ωB97M-V//r2SCAN+rVV10 predicts that MoF₆ on unpassivated amorphous InGaZnO₄ (adsorbed as the whole molecule, 0.86 per square nanometre) (remark: not checked against measurements; partly dissociated, with a bond stretched by over 18%; one small patch, and a learned potential made the glass; a bond of the surface opens) has an adsorption energy, defined as E(adsorbate/surface) − E(surface) − E(free adsorbate) of -2.76 eV.
transition-state theory on optB88-vdW//r2SCAN+rVV10 gives the reaction O-H* + MoOCl4 → O-MoOCl3* + HCl at a full inhibitor layer of acetic acid (bound by AcOH + OH* → C2H3O2* + H2O; 3.4 per nm²) on amorphous SiO₂ surface with an OH density of 4.1 nm⁻² (at a gas pressure of 10 Pa, in a 1.45 nm² simulation cell) (remark: not checked against measurements; an unconfirmed saddle; one patch of a glass that a learned potential made; the slab has a lower form; with estimated vibrations) a log10 k_fwd (k_fwd in s⁻¹, adsorbed reactant) at 400 °C of -5.6.